- Ga-Zn-O in the amorphous phase (Ga:Zn at. ratio 5:1), O atom (bonded to 3 Ga; 2.48 Å from the defect) at interstitial H (charge -1; as H on metal; nearest metals Ga at 1.7 Å, Ga at 2.0 Å, Ga at 2.5 Å, Zn at 2.9 Å and Ga at 3.1 Å): HSE06 on r²SCAN geometries (remark: such values missed their lab check; a learned potential made the glass; usually not the lowest form at this charge) quadrupole coupling C_Q of ¹⁷O 6.29 MHz
- gaseous Zr(NH2)2(NMe2), name: diamido(dimethylamido)zirconium: ωB97M-V without VV10//ωB97X-D3(BJ) (remark: not checked against measurements) mean static electronic polarizability 16.7 Å³
- peracetic acid-mediated oxidation of the Si–H bond of Si(SiH<sub>3</sub>)(SnH<sub>3</sub>)(OH)-H (a molecular model of SiGeSn) in water, 3 further explicit waters, etchant at 1 mol/L, multistep oxidation: PBE0-D3(BJ)/SMD//B3LYP-D4 (remark: this method missed its lab check; the change with temperature is unreliable) log10 of the Eyring rate per bond in s⁻¹ (80 °C, 1 mol/L of etchant) -2.5
- the gas-phase dissociative ionization e⁻ + SiF2Cl → SiF2⁺ + Cl + 2 e⁻: B2GP-PLYP-D3(BJ)//ωB97X-D3(BJ) (remark: not checked against measurements) thermochemical threshold energy at 0 K 13.27 eV